## amorphous SnO2-ZnO-HfO2 (molar ratio 68:23:9)
r²SCAN+rVV10 results
remark: a learned potential made the glass; this method failed its lab check; its conductivities tend to be low
κAF(300 K): 0.794 W m⁻¹ K⁻¹
α(300 K): 0.319 mm²/s

## amorphous In2O3-Al2O3 (38 mol% Al2O3, balance In2O3)
r²SCAN+rVV10 results
remark: a learned potential made the glass; this method failed its lab check; its conductivities tend to be low
κAF(300 K): 0.786 W m⁻¹ K⁻¹
α(300 K): 0.322 mm²/s

## amorphous Y2O3/La2O3-doped HfO2 (5.5 mol% Y2O3 and 4.4 mol% La2O3)
r²SCAN+rVV10 results
remark: a learned potential made the glass; this method failed its lab check; its conductivities tend to be low
κAF(300 K): 0.834 W m⁻¹ K⁻¹
α(300 K): 0.334 mm²/s

## amorphous S54Ge32Sn14
r²SCAN+rVV10 results
remark: a learned potential made the glass; this method failed its lab check; its conductivities tend to be low
κAF(300 K): 0.234 W m⁻¹ K⁻¹
α(300 K): 0.151 mm²/s

## amorphous In0.55Sn0.45O1.725
r²SCAN+rVV10 results
remark: a learned potential made the glass; this method failed its lab check; its conductivities tend to be low
κAF(300 K): 0.791 W m⁻¹ K⁻¹
α(300 K): 0.323 mm²/s

## amorphous Zr0.53Sr0.47O1.17N0.24
r²SCAN+rVV10 results
remark: a learned potential made the glass; this method failed its lab check; its conductivities tend to be low
κAF(300 K): 0.734 W m⁻¹ K⁻¹
α(300 K): 0.354 mm²/s

## amorphous Si11Te57S32
r²SCAN+rVV10 results
remark: a learned potential made the glass; the alloy has partly unmixed; this method failed its lab check; its conductivities tend to be low
κAF(300 K): 0.144 W m⁻¹ K⁻¹
α(300 K): 0.122 mm²/s

## amorphous HfO2-Y2O3-SrO (molar ratio 78.7:12.4:9)
r²SCAN+rVV10 results
remark: a learned potential made the glass; this method failed its lab check; its conductivities tend to be low
κAF(300 K): 0.807 W m⁻¹ K⁻¹
α(300 K): 0.328 mm²/s